Q: What does r2SCAN meta-GGA give for SrMgAu (Pnma)?
A: The volume is 26.3 Å³ per atom.

Q: What does DFT (PBEsol) give for Rh3Cu (P-6m2, no. 187)?
A: The lowest optical phonon at the zone centre (negative if imaginary) is 93.12 cm⁻¹.

Task: estimate the rMS-RPBEl result for a neutral N vacancy (site 1 of 2) in Hf7TiC6N2 (Cm, no. 8) (32 atoms/cell).
Answer: density of states within about 0.4 eV of the Fermi level 0.176 states/eV per atom

Q: What does r2SCAN+rVV10 give for substitutional Te on the Sb site in SrMn2Sb2 (P-3m1, no. 164) (1-in-12 replacement)?
A: The substitution energy is -0.11 eV.

Q: What does HSE06+D3(BJ) give for a neutral vanadium antisite on the Zr site (4-fold site) in Zr2VS4Te2 (Cm, no. 8) (27-atom simulation cell, with respect to the elemental phases) (remark: doubtful: it includes the strain energy of another functional's geometry)?
A: The formation energy is 2.42 eV.

Task: estimate the r2SCAN meta-GGA result for Mg2AgPd3Al4 (P1, no. 1).
Answer: density 5.918 g/cm³, mean distance to the nearest neighbour 2.617 Å, lattice constant a 5.262 Å, lattice constant b 5.264 Å, lattice constant c 6.775 Å and mean distance from Ag to its 11 nearest neighbours 2.846 Å

Q: What does HISS give for Y2AuZn7 (C222, no. 21)?
A: The density of states within about 0.4 eV of the Fermi level is 0.426 states/eV per atom.

Task: estimate the MACE-MPA-0 (machine-learned potential) result for the (110) facet of Ca2Hf3O8 (C2/m, no. 12) (5.5 Å slab).
Answer: surface energy 1.01 J/m²

Q: What does SOGGA give for Ba2NiF6 (P-3m1, no. 164)?
A: The largest spin moment on one atom is 1.654 μB.
In experiments on Ba2NiF6 (tetragonal, I4/mmm), the ordered moment is 1.9 μB (for Ni, 4.2 K).

Q: What does DFT (PBEsol) give for the (111) surface of Nb (Fd-3m) (15.4 Å film) (remark: doubtful)?
A: The density of states within about 0.2 eV of the Fermi level is 0.937 states/eV per atom.

Task: estimate the r2SCAN meta-GGA result for Hf4ZnSnN2 (P-6m2).
Answer: lattice constant a 3.236 Å and lattice constant c 14.08 Å

Q: What does DFT-LDA give for V3Al (Cmmm) (remark: doubtful: it includes the strain energy of another functional's geometry)?
A: The formation energy is -0.07 eV per atom.

Task: estimate the vdW-DF3-opt1 result for substitutional Zn on the Ga site (next to 4 Sb) in Ga7P2As2Sb3 (P1, no. 1) (1-in-14 replacement) (remark: doubtful: it includes the strain energy of another functional's geometry).
Answer: substitution energy 0.34 eV

Task: estimate the PET-OMAD-S (machine-learned potential) result for Cd substituting for Ti (7-fold site) in Ti3B4 (C2/m) (1 in 15).
Answer: substitution energy 3.50 eV

Task: estimate the r2SCAN+rVV10 result for Ba substituting for Rb in Rb2PdH6 (Fm-3m) (1 in 8).
Answer: calculated widest gap near the Fermi level 3.483 eV and calculated gap between filled and empty levels 0.000 eV

Q: What does HSE06 hybrid DFT give for the (10-10) facet of La3CoAl3Si2 (P-62m, no. 189) (12.2 Å slab)?
A: The density of states within about 0.2 eV of the Fermi level is 0.399 states/eV per atom.

Q: What does r2SCAN meta-GGA give for the (100) surface of LaRhPdP2 (P4/nmm) (4.2 Å film)?
A: The surface energy is 1.21 J/m².

Task: estimate the r2SCAN meta-GGA result for substitutional Fe on the vanadium site (site 3 of 3) in Ta4V3Rh (P4/mmm, no. 123) (1-in-12 replacement).
Answer: density of states within about 0.4 eV of the Fermi level 0.972 states/eV per atom

Q: What does r2SCAN meta-GGA give for substitutional Cu on the Mn site in MnFe3N4 (I-42m, no. 121) (1-in-4 replacement)?
A: The lattice constant a is 4.239 Å, the lattice constant c is 8.320 Å, the mean distance from the doped site to its 4 nearest neighbours is 1.947 Å and the change in volume per atom is 0.642 %.

Task: estimate the DFT (PBEsol) result for the (010) surface of La2NiPtO6 (P21/c) (8.5 Å film).
Answer: largest spin moment on one atom 0.753 μB

Q: What does r2SCAN meta-GGA give for Ca4Cd2AsPSb2 (Cm, no. 8) (remark: doubtful)?
A: The electron effective mass is 0.18 electron masses.

Task: estimate the DFT (PBEsol) result for a neutral Pt vacancy (site 4 of 5) in NbPt12Al3 (P4/mmm) (32-atom cell, from the pure elements).
Answer: formation energy 1.85 eV

Task: estimate the r2SCAN+rVV10 result for the (110) facet of Zn2OS (I-42d, no. 122) (3.5 Å slab).
Answer: electron affinity 3.39 eV

Task: estimate the r2SCAN meta-GGA result for a neutral Nb-on-Ti antisite (site 2 of 4) in Ti3NbC2N2 (Pm) (32-atom cell, from the pure elements).
Answer: formation energy 1.29 eV